| Compound | Symmetry | Case | Method | DOS within ~0.2 eV of E$_{F}$ [states/eV per atom] |
|---|---|---|---|---|
| HfTi2V2N5 | R-3m | +1.6% uniaxial strain along [0001], other dimensions held | DFT (LDA) | 0.517 |